otherwise H-passivated Si(001)-(2×1) surface, band of the antisymmetric deformation of CH3 bonded to Si (2 modes per cell) at the reacting site after the step SiH3CH3(g) → SiH3* + CH3* (at the two atoms of one dimer (bare Si and bare Si)), 2.4 nm² cell by r²SCAN+rVV10 (remark: not checked against measurements; the product may have lower forms) -> infrared intensity (per cell, field normal to the surface) 0.5 km/mol
α-cristobalite SiO2(101) with 4.9 single silanols per nm², band of the bend of OH bonded to Si (mixed with the Si-O stretch of OH bonded to Si; the higher in wavenumber of 2 such; one mode per cell) at the reacting site after the step O-SiMe3* + ZrCl4 → O-ZrCl3* + SiMe3Cl (earlier: SiMe3(NMe2) binds at O-H and loses NMe2 as HNMe2), 1.6 nm² cell by DFT (PBEsol) (remark: not checked against measurements; the product may have lower forms) -> infrared intensity (per cell, field normal to the surface) 8.1 km/mol